DFT results

Crystal	Symmetry	Functional	Cell volume per atom [Å^3/atom]
Rh2GeAs	Pmc21	r²SCAN+rVV10	15